formula; symmetry; functional; result
intermetallic YSc3; P63/mmc, No. 194; r2SCAN; "logarithmic volume derivative of the magnetic moment 0.15; bulk modulus under hydrostatic loading 51.7 GPa"
intermetallic La2Rh4Sn3Bi; P-4m2, No. 115; r2SCAN; "reflectance (λ = 450 nm) 42 %; reflectance (λ = 550 nm) 46 %; reflectance (λ = 633 nm) 46 %; reflectance (λ = 650 nm) 47 %"